{"formula": "celestine (strontium sulfate)", "xc": "HSE06", "calculated energy gap [eV]": 8.21}
{"formula": "cubic TbHoFe4 intermetallic", "sg": "F-43m, cubic", "xc": "r²SCAN+DMFT at 600 K with a fixed double counting, paramagnetic, with an assumed rate for phonons", "electrical resistivity at 600 K from dynamical mean-field theory [μΩ cm]": 112}